| formula | symmetry | case | functional | result |
|---|---|---|---|---|
| TiTaO4 | P2/c, monoclinic | - | PBEsol | electronic density of states near the Fermi level (within about 0.4 eV) 0.463 states/eV per atom; spin polarization near the Fermi level 55.34 %; largest local magnetic moment (spin contribution) 0.713 μB |
| Nb4Mo8IrRh3 | Cm, monoclinic | +3% biaxial strain in the (001) plane | BLYP | electronic density of states near the Fermi level (within about 0.4 eV) 1.158 states/eV per atom |
| Cd2Ru3O8 | C2/m, monoclinic | - | PBEsol | electronic density of states near the Fermi level (within about 0.4 eV) 0.535 states/eV per atom; polycrystalline shear modulus in the Voigt-Reuss-Hill approximation 41.89 GPa; VRH Young's modulus 115.3 GPa; largest local magnetic moment (spin contribution) 0.883 μB; Hill-averaged Poisson ratio 0.377; longitudinal acoustic velocity (polycrystalline average) 5.493 km s⁻¹ |
| Fe2Pt3Al | Cmmm, orthorhombic | spins ferromagnetic | r2SCAN | electronic density of states near the Fermi level (within about 0.4 eV) 0.518 states/eV per atom; spin polarization near the Fermi level -53.54 %; largest local magnetic moment (spin contribution) 3.233 μB |
| TiRhP | Pnma | on the lattice of ZrRhP | PBEsol | electronic density of states near the Fermi level (within about 0.4 eV) 0.483 states/eV per atom |
| HfZr2Ni4Ge4 | Immm, orthorhombic | - | PBEsol | electronic density of states near the Fermi level (within about 0.4 eV) 0.435 states/eV per atom; polycrystalline shear modulus in the Voigt-Reuss-Hill approximation 95.05 GPa; VRH Young's modulus 240.9 GPa; Hill-averaged Poisson ratio 0.267; longitudinal acoustic velocity (polycrystalline average) 5.720 km s⁻¹; transverse acoustic velocity v_T in polycrystalline form 3.225 km s⁻¹ |
| TaIr3O8 | R-3 | - | PBEsol | electronic density of states near the Fermi level (within about 0.4 eV) 0.412 states/eV per atom |
| Cu9In4 | P-43m | at 5 GPa | HSE06 | electronic density of states near the Fermi level (within about 0.4 eV) 0.131 states/eV per atom |
| NpSi | P2_1/m, monoclinic | +4.5% biaxial strain in the (100) plane, other dimensions held | LDA | electronic density of states near the Fermi level (within about 0.4 eV) 2.519 states/eV per atom; largest local magnetic moment (spin contribution) 3.273 μB |
| Ru3PtNi2 | Pmma, orthorhombic | on the lattice of Fe3PtNi2 | TM | electronic density of states near the Fermi level (within about 0.4 eV) 1.251 states/eV per atom |
| AuSn2Sb3 | Cc, monoclinic | - | r2SCAN+D3(BJ) | electronic density of states near the Fermi level (within about 0.4 eV) 0.160 states/eV per atom |
| Sc2RuAu | P4_2/mmc, tetragonal | - | PBEsol | electronic density of states near the Fermi level (within about 0.4 eV) 0.481 states/eV per atom |
| ZrFeCoSi | P4_222, tetragonal | on the lattice of TiFeCoSi | PBEsol | electronic density of states near the Fermi level (within about 0.4 eV) 0.753 states/eV per atom |
| HfNi6Ge6 | P6/mmm, hexagonal | - | LDA | electronic density of states near the Fermi level (within about 0.4 eV) 0.588 states/eV per atom |
| MgNi2 | Pnma, orthorhombic | - | HSE06 | electronic density of states near the Fermi level (within about 0.4 eV) 0.483 states/eV per atom; polycrystalline shear modulus in the Voigt-Reuss-Hill approximation 49.29 GPa; VRH Young's modulus 130.3 GPa; Hill-averaged Poisson ratio 0.322; longitudinal acoustic velocity (polycrystalline average) 5.447 km s⁻¹; transverse acoustic velocity v_T in polycrystalline form 2.790 km s⁻¹ |
| Mn4Rh4CoIr3Si4 | P-43m | - | HISS | electronic density of states near the Fermi level (within about 0.4 eV) 0.145 states/eV per atom; spin polarization near the Fermi level 80.45 %; largest local magnetic moment (spin contribution) 4.090 μB |